FeRhAs (space group P21/m)
functional: r2SCAN
3d-projected electron count per Fe site in the occupied bands: 6.7
centre of gravity of the occupied Fe 3d states with respect to the Fermi energy: -2.91 eV
4d-projected electron count per Rh site in the occupied bands: 8.3
centre of gravity of the occupied Rh 4d states with respect to the Fermi energy: -2.78 eV
4s-projected electron count per As site in the occupied bands: 1.6
centre of gravity of the occupied As 4s states with respect to the Fermi energy: -12.82 eV

AlCo3 (space group No. 225)
functional: r2SCAN
Re ε_r at 633 nm wavelength: -18
optical dielectric constant (imaginary part, 633 nm): 15

Cs2TlInI6 (space group R-3)
functional: r²SCAN+rVV10
barycentre of the filled part of the In 5s band referenced to the valence band edge E_v: -5.78 eV
5p-projected electron count per In site in the occupied bands: 1.7
5p-projected electron count per I site in the occupied bands: 5.4
barycentre of the filled part of the I 5p band referenced to the valence band edge E_v: -1.44 eV

BiPd6Sb (space group No. 123)
functional: r2SCAN
4d-projected electron count per Pd site in the occupied bands: 9.4
centre of gravity of the occupied Pd 4d states with respect to the Fermi energy: -3.02 eV
6s-projected electron count per Bi site in the occupied bands: 1.7
centre of gravity of the occupied Bi 6s states with respect to the Fermi energy: -11.53 eV
6p-projected electron count per Bi site in the occupied bands: 3.0
centre of gravity of the occupied Bi 6p states with respect to the Fermi energy: -4.72 eV